DFT results

Formula  Symmetry  Theory  Wavenumber of the lowest-lying optical phonon at the Brillouin zone centre (negative if imaginary) [cm^-1]  Directionally averaged lattice thermal conductivity κL at 300 K [W m⁻¹ K⁻¹]  Average lattice thermal conductivity of the isotopically pure crystal at 300 K [W m⁻¹ K⁻¹]
CdZn₄Te₅  No. 44  PET-OMAD-S (machine-learned potential)  37.17  7.219  7.380